Calculated properties

compound, case, functional, remark, quadrupole coupling C_Q of ⁶⁷Zn [MHz]
amorphous phase of InGaZnO₄ (270 K/ps quench), "Zn atom (bonded to 3 O at 1.90 to 1.97 Å), defect-free, quenched sample 8", HSE06 on r2SCAN geometries, such values missed their lab check; a learned potential made the glass, 46.4